[DFT-r2SCAN] (10-10)-oriented hexagonal InNi4Y surface (P63mc) (remark: on (10−10), with the saddle 0.35 eV below the gas): E_a(NH3(g) dissociative adsorption, r2SCAN) = 0.00 eV
[DFT-r2SCAN] (102)-oriented tetragonal CuLaGeO surface (P4/nmm) (remark: on (102), nearest to O): E_a(NH3(g) dissociative adsorption, r2SCAN) = 0.13 eV, r²SCAN barrier height ΔE‡ for dissociating adsorbed NH3 = 0.91 eV, r2SCAN transition-state energy for NH3 dissociation = 0.13 eV
[DFT-r2SCAN] (201)-oriented orthorhombic Hf3UC4 surface (Pmmm) (remark: on (201), with the saddle 0.06 eV below the gas): E_a(NH3(g) dissociative adsorption, r2SCAN) = 0.00 eV
[DFT-r2SCAN] CaMnSi (P4/nmm), (001) surface (remark: on (001), N next to Ca, H to Ca and Si): E_a(NH3(g) dissociative adsorption, r2SCAN) = 0.16 eV, r²SCAN barrier height ΔE‡ for dissociating adsorbed NH3 = 0.86 eV, r2SCAN transition-state energy for NH3 dissociation = 0.16 eV